Calculated properties

We ran r2SCAN on cubic double perovskite Ba2YbTaO6 and found that its quadrupole coupling size (Ta) is 49.1 MHz, its highest NQR line (Ta) is 10.5 MHz, its field gradient Vzz (O) is -0.38 ×10²¹ V/m², its field gradient's asymmetry (O) is 0.76, its quadrupole coupling size (O) is 0.235 MHz and its highest NQR line (O) is 0.065 MHz.

When BaRu2O6 [Pbam] is calculated with r2SCAN, the quadrupole coupling size (Ru) is 28.0 MHz and the highest NQR line (Ru) is 7.72 MHz.

We ran r2SCAN on MgV4AlC2 [P-6m2] and found that its quadrupole coupling size (Al) is 13.1 MHz, its highest NQR line (Al) is 3.92 MHz, its field gradient Vzz (C) is 0.18 ×10²¹ V/m² and its field gradient's asymmetry (C) is 0.00.

We ran r2SCAN on KBa3IrO6 [R-3c] and found that its quadrupole coupling size (Ba) is 106 MHz, its highest NQR line (Ba) is 53.1 MHz, its field gradient Vzz (O) is 9.70 ×10²¹ V/m², its field gradient's asymmetry (O) is 0.49, its quadrupole coupling size (O) is 6.00 MHz and its highest NQR line (O) is 1.73 MHz.

We ran r2SCAN on KLiPdF5 [C2/c] and found that its quadrupole coupling size (Li) is 0.070 MHz and its highest NQR line (Li) is 0.036 MHz.

We ran r2SCAN on AmZnSbO [P4/nmm] and found that its quadrupole coupling size (Sb) is 52.0 MHz, its highest NQR line (Sb) is 15.6 MHz, its field gradient Vzz (O) is -1.05 ×10²¹ V/m², its field gradient's asymmetry (O) is 0.00, its quadrupole coupling size (O) is 0.649 MHz and its highest NQR line (O) is 0.195 MHz.

When HfZrNi [Ima2] is calculated with r2SCAN, the quadrupole coupling size (Zr) is 31.8 MHz, the highest NQR line (Zr) is 8.93 MHz, the field gradient Vzz (Ni) is -0.62 ×10²¹ V/m², the field gradient's asymmetry (Ni) is 0.84, the quadrupole coupling size (Ni) is 2.42 MHz and the highest NQR line (Ni) is 1.34 MHz.

We ran r2SCAN on LaAlS3 [P2_1/c] and found that its quadrupole coupling size (Al) is 2.40 MHz and its highest NQR line (Al) is 0.699 MHz.